Sc4TiO4Se4 in #12 by HSE06 => computed energy band gap 0.63 eV
AgSbSe3 (100) in #12, d_slab = 20.4 Å by HSE12s => computed energy band gap 0.00 eV
Ba2PtCu in #160 by LDA => computed energy band gap 0.00 eV
Ag2AuVS4 (100) in #121, d_slab = 8.3 Å by HSE06 => computed energy band gap 0.69 eV
Pt2IBr2Cl3 in Cc by HSE06 => computed energy band gap 1.72 eV
MnAsSe4 in #2 by LDA => computed energy band gap 0.00 eV
Ti2V4W3 (11-20) in #164, d_slab = 8.7 Å by r2SCAN+D3(BJ) => computed energy band gap 0.00 eV
MgCdRh8Zn4Ge2 in I4/mmm by HSE06 => computed energy band gap 0.00 eV
Y5NiSe4 in I4/m, (100) surface, 8.9 Å film by HSE06 => computed energy band gap 0.00 eV
KLi2SbSe4 (100) in #121, d_slab = 10.5 Å by GW (G₀W₀@r2SCAN) => computed energy band gap 3.84 eV
YPd2Ga, (100)-cut slab, ~7 Å thick by HSE06 => computed energy band gap 0.00 eV
CdHg5Te6 in #157 by HSEsol => computed energy band gap 0.25 eV
Ca4Ag3Bi in R-3m by HISS => computed energy band gap 0.00 eV
half-Heusler DyPtSb by HSE06 => computed energy band gap 0.00 eV
calcium titanate (10-11) in #148, d_slab = 8.7 Å by r2SCAN => computed energy band gap 3.97 eV; vs measured: bulk CaTiO3 (perovskite, Pnma): band gap 3.49 eV (commercial sample)
MnFe7 in #139 by vdW-DF2 => computed energy band gap 0.00 eV
YLuO3 (0001) in #148, d_slab = 14.9 Å by HISS => computed energy band gap 4.04 eV
Pb3S2Br2, (001)-cut slab, ca. 8 Å thick, in the ordered crystal's own setting by WC => computed energy band gap 1.68 eV
Cd3Mg3Se5Te in #8 by HSE06 => computed energy band gap 2.09 eV
Pb2SnS3, (100) film, about 8 Å thick ({110} on the underlying cubic axes), with Zn for the outermost Pb by rVV10 => computed energy band gap 0.66 eV
YCoAl2, (001)-cut slab, thickness ~14 Å, Ge replacing the outermost Al atoms by HISS => computed energy band gap 0.00 eV
CsCl-type cesium hydride (110), d_slab = 7.9 Å by PBEsol (remark: doubtful: the cell, or its vacuum, may be too small for this result) => computed energy band gap 2.06 eV; vs measured: CsH (Fm-3m): band gap 4.4 eV (at zero pressure)
LaPdCd (10-10) in #189, d_slab = 19.8 Å by HSE06 => computed energy band gap 0.00 eV
ordered Sb2Se0.5S0.5Te2 in #6 by rev-vdW-DF2 => computed energy band gap 0.17 eV